Na4SiO4 (P-1) | r²SCAN + SOC | spin-splitting energy ΔE (VB): 0.00 meV | spin-splitting coefficient α_VB: 0.00 eV Å | spin splitting of the conduction band: 0.00 meV | coefficient α of the linear-in-k spin splitting in the conduction band: 0.00 eV Å
ordered BaTe₀.₅Se₂.₅ (Cm) | r²SCAN + SOC | spin-splitting energy ΔE (VB): 66 meV | spin-splitting coefficient α_VB: 1.3 eV Å | spin splitting of the conduction band: 56 meV | coefficient α of the linear-in-k spin splitting in the conduction band: 1.3 eV Å
BaCaSnSb2 (Cmc21) | r²SCAN + SOC | spin-splitting energy ΔE (VB): 76 meV | spin splitting of the conduction band: 140 meV
K₂PdTe₃O₁₂ (R-3m) | r²SCAN + SOC | spin-splitting energy ΔE (VB): 0.00 meV | spin-splitting coefficient α_VB: 0.00 eV Å | spin splitting of the conduction band: 0.00 meV | coefficient α of the linear-in-k spin splitting in the conduction band: 0.00 eV Å
C₂₁H₁₇ClFN₃O₂ (P1) | r²SCAN + SOC | spin-splitting energy ΔE (VB): 0.00 meV | spin splitting of the conduction band: 0.00 meV
C16H16N2O2Pd (P21/c) | r²SCAN + SOC | spin-splitting energy ΔE (VB): 0.00 meV | spin-splitting coefficient α_VB: 0.00 eV Å | spin splitting of the conduction band: 0.00 meV | coefficient α of the linear-in-k spin splitting in the conduction band: 0.00 eV Å
C₂₈H₂₆N₄O₁₀S₂ (P-1) | r²SCAN + SOC | spin-splitting energy ΔE (VB): 0.00 meV | spin-splitting coefficient α_VB: 0.00 eV Å | spin splitting of the conduction band: 0.00 meV | coefficient α of the linear-in-k spin splitting in the conduction band: 0.00 eV Å
calcium titanium oxide (R-3) | r²SCAN + SOC | spin-splitting energy ΔE (VB): 0.00 meV | spin-splitting coefficient α_VB: 0.00 eV Å | spin splitting of the conduction band: 0.00 meV | coefficient α of the linear-in-k spin splitting in the conduction band: 0.00 eV Å
Cs₂Li₂SnCl₆ (C2/m) | r²SCAN + SOC | spin-splitting energy ΔE (VB): 0.00 meV | spin-splitting coefficient α_VB: 0.00 eV Å | spin splitting of the conduction band: 0.00 meV | coefficient α of the linear-in-k spin splitting in the conduction band: 0.00 eV Å
RbK₂OI (P4/mmm) | r²SCAN + SOC | spin-splitting energy ΔE (VB): 0.00 meV | spin-splitting coefficient α_VB: 0.00 eV Å | spin splitting of the conduction band: 0.00 meV | coefficient α of the linear-in-k spin splitting in the conduction band: 0.00 eV Å
sillimanite (Al₂SiO₅) | r²SCAN + SOC | spin-splitting energy ΔE (VB): 0.00 meV | spin-splitting coefficient α_VB: 0.00 eV Å | spin splitting of the conduction band: 0.00 meV | coefficient α of the linear-in-k spin splitting in the conduction band: 0.00 eV Å
ordered InTe₀.₇₅Se₀.₂₅ (Pmn2₁) | r²SCAN + SOC | spin-splitting energy ΔE (VB): 7 meV | spin splitting of the conduction band: 8 meV
Tl₂GeSe₂S (C2/m) | r²SCAN + SOC | spin-splitting energy ΔE (VB): 0.00 meV | spin-splitting coefficient α_VB: 0.00 eV Å | spin splitting of the conduction band: 0.00 meV | coefficient α of the linear-in-k spin splitting in the conduction band: 0.00 eV Å
Rb₃Na₃CaBr₈ (R-3m) | r²SCAN + SOC | spin-splitting energy ΔE (VB): 0.00 meV | spin-splitting coefficient α_VB: 0.00 eV Å | spin splitting of the conduction band: 0.00 meV | coefficient α of the linear-in-k spin splitting in the conduction band: 0.00 eV Å
C₁₂H₁₅ClN₂O₂S (P-1) | r²SCAN + SOC | spin-splitting energy ΔE (VB): 0.00 meV | spin-splitting coefficient α_VB: 0.00 eV Å | spin splitting of the conduction band: 0.00 meV | coefficient α of the linear-in-k spin splitting in the conduction band: 0.00 eV Å
Sr3Ag2Sc2O5S2 (I4/mmm) | r²SCAN + SOC | spin-splitting energy ΔE (VB): 0.00 meV | spin-splitting coefficient α_VB: 0.00 eV Å | spin splitting of the conduction band: 0.00 meV | coefficient α of the linear-in-k spin splitting in the conduction band: 0.00 eV Å
Cs₅PS₄Cl₂ (Amm2) | r²SCAN + SOC | spin-splitting energy ΔE (VB): 2 meV | spin splitting of the conduction band: 1 meV
Sc₂GaF₉ (P-3m1) | r²SCAN + SOC | spin-splitting energy ΔE (VB): 0.00 meV | spin-splitting coefficient α_VB: 0.00 eV Å | spin splitting of the conduction band: 0.00 meV | coefficient α of the linear-in-k spin splitting in the conduction band: 0.00 eV Å
Pb2TeBr2 (P-3m1) | r²SCAN + SOC | spin-splitting energy ΔE (VB): 0.00 meV | spin-splitting coefficient α_VB: 0.00 eV Å | spin splitting of the conduction band: 0.00 meV | coefficient α of the linear-in-k spin splitting in the conduction band: 0.00 eV Å
YAg(SO₄)₂ (R-3) | r²SCAN + SOC | spin-splitting energy ΔE (VB): 0.00 meV | spin-splitting coefficient α_VB: 0.00 eV Å | spin splitting of the conduction band: 0.00 meV | coefficient α of the linear-in-k spin splitting in the conduction band: 0.00 eV Å
scheelite-type lutetium orthovanadate | r²SCAN + SOC | spin-splitting energy ΔE (VB): 0.00 meV | spin-splitting coefficient α_VB: 0.00 eV Å | spin splitting of the conduction band: 0.00 meV | coefficient α of the linear-in-k spin splitting in the conduction band: 0.00 eV Å
Li₂SrI₄ (C2/m) | r²SCAN + SOC | spin-splitting energy ΔE (VB): 0.00 meV | spin-splitting coefficient α_VB: 0.00 eV Å | spin splitting of the conduction band: 0.00 meV | coefficient α of the linear-in-k spin splitting in the conduction band: 0.00 eV Å
AgZn2Cl5 (Cmcm) | r²SCAN + SOC | spin-splitting energy ΔE (VB): 0.00 meV | spin-splitting coefficient α_VB: 0.00 eV Å | spin splitting of the conduction band: 0.00 meV | coefficient α of the linear-in-k spin splitting in the conduction band: 0.00 eV Å
LaCuPCl (R-3m) | r²SCAN + SOC | spin-splitting energy ΔE (VB): 0.00 meV | spin-splitting coefficient α_VB: 0.00 eV Å | spin splitting of the conduction band: 0.00 meV | coefficient α of the linear-in-k spin splitting in the conduction band: 0.00 eV Å